SiI₂Cl [C2/m, no. 12] / DFT-r2SCAN / ρ 3.17 g/cm3 / energy relative to competing phases 18 meV per atom / cohesive energy 2.84 eV atom⁻¹
Ni₂O(PO₄) [Pnma, no. 62] / DFT-r2SCAN / ρ 4.65 g/cm3 / energy relative to competing phases 16 meV per atom / cohesive energy 5.06 eV atom⁻¹ / total density of states (TDOS) at E_F 0.08 per eV per atom
NbFeGe [P-62m, no. 189] / DFT-r2SCAN / ρ 8.36 g/cm3 / energy relative to competing phases 19 meV per atom / cohesive energy 5.34 eV atom⁻¹ / total density of states (TDOS) at E_F 0.52 per eV per atom
NbSbO5 [C2/c] / DFT-r2SCAN / ρ 5.72 g/cm3 / energy relative to competing phases 23 meV per atom / cohesive energy 5.47 eV atom⁻¹
Ru₃Al₂Si [Cmmm, no. 65] / DFT-r2SCAN / ρ 8.28 g/cm3 / energy relative to competing phases -4 meV per atom / cohesive energy 5.88 eV atom⁻¹ / total density of states (TDOS) at E_F 0.58 per eV per atom
As₂TeS₂ [C2/m, no. 12] / r2SCAN+rVV10 / ρ 4.60 g/cm3 / energy relative to competing phases 45 meV per atom / cohesive energy 3.03 eV atom⁻¹
Pb₃Ga₄O₁₂ [P-1, no. 2] / DFT-r2SCAN / ρ 8.29 g/cm3 / energy relative to competing phases 102 meV per atom / cohesive energy 4.29 eV atom⁻¹
Pd₂PbBi [Cm, no. 8] / r2SCAN+rVV10 / ρ 12.56 g/cm3 / energy relative to competing phases 5 meV per atom / cohesive energy 3.93 eV atom⁻¹ / total density of states (TDOS) at E_F 0.33 per eV per atom
rock-salt ZnO [Fm-3m] / DFT-r2SCAN / ρ 6.95 g/cm3 / cohesive energy 3.69 eV atom⁻¹ [experiment: density 6.91 g/cm³ (rock salt); ZnO (P63mc): cohesive energy 728.18 kJ/mol (standard enthalpy of atomisation at 298 K)]
Tl₃S₂ [P2₁/m, no. 11] / r2SCAN+rVV10 / ρ 7.85 g/cm3 / energy relative to competing phases 41 meV per atom / cohesive energy 2.99 eV atom⁻¹
chalcopyrite copper gallium ditelluride / r2SCAN+rVV10 / ρ 6.00 g/cm3 / energy relative to competing phases -33 meV per atom / cohesive energy 3.36 eV atom⁻¹ [experiment: density 5.99 g/cm³ (chalcopyrite), cohesive energy 3.239 eV per atom (heat of atomization)]
KCo₂Se₂ [I4/mmm, no. 139] / DFT-PBEsol / ρ 5.55 g/cm3 / total density of states (TDOS) at E_F 0.74 per eV per atom
TiTaSi [Fmmm, no. 69] / DFT-r2SCAN / ρ 9.04 g/cm3 / energy relative to competing phases -11 meV per atom / cohesive energy 6.46 eV atom⁻¹ / total density of states (TDOS) at E_F 0.59 per eV per atom
LaMn₂GeN [Cmcm, no. 63] / DFT-r2SCAN / ρ 6.69 g/cm3 / energy relative to competing phases -99 meV per atom / cohesive energy 4.70 eV atom⁻¹
YFe₄Ge₂ [Pnnm, no. 58], no spin / DFT-r2SCAN / ρ 7.94 g/cm3 / cohesive energy 4.28 eV atom⁻¹ / total density of states (TDOS) at E_F 1.554 per eV per atom
chalcopyrite cadmium germanium diarsenide / r2SCAN+rVV10 / ρ 5.58 g/cm3 / energy relative to competing phases -15 meV per atom / cohesive energy 3.01 eV atom⁻¹ [experiment: density 5.614 g/cm³ (tetragonal, single crystal)]
La₂Ni₄GeP₃ [P4mm, no. 99] / DFT-r2SCAN / ρ 7.08 g/cm3 / energy relative to competing phases 34 meV per atom / cohesive energy 5.03 eV atom⁻¹ / total density of states (TDOS) at E_F 0.46 per eV per atom
SrCl₂F₈ [I422, no. 97] / r2SCAN+rVV10 / ρ 3.03 g/cm3 / energy relative to competing phases 36 meV per atom / cohesive energy 2.73 eV atom⁻¹
Ti3NiAl2C [Fd-3m] / DFT-r2SCAN / ρ 4.80 g/cm3 / energy relative to competing phases -49 meV per atom / cohesive energy 5.53 eV atom⁻¹ / total density of states (TDOS) at E_F 0.81 per eV per atom
wolframite-type ScTaO4 [P2/c] / DFT-r2SCAN / ρ 6.89 g/cm3 / energy relative to competing phases -71 meV per atom / cohesive energy 7.37 eV atom⁻¹
GeSb₃Se₆ [R3, no. 146] / optB86b-vdW / ρ 5.24 g/cm3 / energy relative to competing phases 116 meV per atom / total density of states (TDOS) at E_F 0.34 per eV per atom
LiFeSi4O10 [P2/c] / r2SCAN+U / ρ 2.50 g/cm3 / energy relative to competing phases 27 meV per atom
Mo₆ZnSi [Pm-3, no. 200] / DFT-r2SCAN / ρ 9.42 g/cm3 / energy relative to competing phases 3 meV per atom / cohesive energy 5.16 eV atom⁻¹ / total density of states (TDOS) at E_F 0.40 per eV per atom
Sr₂CaP₂ [Cmc2₁, no. 36] / LAK / ρ 3.03 g/cm3 / energy relative to competing phases 29 meV per atom
HfMoN₂ [P6₃/mmc, no. 194] / DFT-HSE06 / ρ 11.76 g/cm3
La₃PN₅ [I4/mcm, no. 140] / r2SCAN+rVV10 / ρ 6.68 g/cm3 / energy relative to competing phases -43 meV per atom / cohesive energy 5.94 eV atom⁻¹ / total density of states (TDOS) at E_F 0.32 per eV per atom
Ag2SnF7 [C2/c] / r2SCAN+rVV10 / ρ 4.63 g/cm3 / energy relative to competing phases 52 meV per atom / cohesive energy 3.57 eV atom⁻¹
Ag3Zr2F14 [C2/m] / DFT-r2SCAN / ρ 4.44 g/cm3 / energy relative to competing phases 26 meV per atom / cohesive energy 4.41 eV atom⁻¹
Nb₃Sb₂Te₅ [I-43m, no. 217] / r2SCAN+D4 / ρ 8.05 g/cm3 / energy relative to competing phases -14 meV per atom
AlTiN₂ [R-3m, no. 166] / DFT-r2SCAN / ρ 4.79 g/cm3 / energy relative to competing phases 216 meV per atom / cohesive energy 6.03 eV atom⁻¹ / total density of states (TDOS) at E_F 0.32 per eV per atom
Sc₈As₄Se₃ [C2/m, no. 12] / DFT-r2SCAN / ρ 4.65 g/cm3 / energy relative to competing phases 52 meV per atom / cohesive energy 5.00 eV atom⁻¹ / total density of states (TDOS) at E_F 0.48 per eV per atom
Cu₂TiTe₃ [C2/m, no. 12] / r2SCAN+rVV10 / ρ 6.67 g/cm3 / energy relative to competing phases -30 meV per atom / cohesive energy 3.93 eV atom⁻¹ / total density of states (TDOS) at E_F 0.05 per eV per atom